DFT results

ordered ScTa0.5Nb0.5O4 [P2, monoclinic]
functional: LAK
remark: doubtful: it includes the strain energy of another functional's geometry
ΔHf: -3.47 eV per atom

ordered AlTe0.25Se0.25S0.5 [Fmm2, orthorhombic]
functional: DFT-PBEsol
length of lattice vector a: 6.032 Å
b: 10.76 Å
unit-cell edge length c: 11.14 Å
D_calc: 3.481 g/cm³
average nearest-neighbor distance: 2.510 Å

ordered ZnS0.2Se0.4Te0.4 [R3m, rhombohedral]
functional: Stillinger-Weber (force field)
V/N: 24.6 Å^3/atom

TaNbO5 [P21/m, monoclinic], +3.38% shear strain between [100] and [010]
functional: DFT-PBEsol
average nearest-neighbor distance: 1.887 Å
distance from tantalum to the closest atom in its first coordination shell: 1.874 Å
longest Ta–X distance (X = first-shell neighbor): 2.193 Å

LaBi2O4Cl [P4/mmm]
functional: DFT-PBEsol
direction-averaged hole mass mh (harmonic mean): 0.987 m_e
VRH shear modulus G: 29.36 GPa
Hill Young's modulus EH: 77.31 GPa
elastic constant C11: 161.0 GPa
elastic constant C12: 76.70 GPa

GaAlO3 [R-3, rhombohedral]
functional: MACE-MPA-0 (machine-learned potential)
V/N: 9.3 Å^3/atom

HfMoS2Te2 [P3m1], -1.6% biaxial strain in the (0001) plane
functional: rev-vdW-DF2
strain perpendicular to the (0001) plane: 1.113 %

CdZn2O3 [Cm]
functional: DFT-PBEsol
V/N: 13.2 Å^3/atom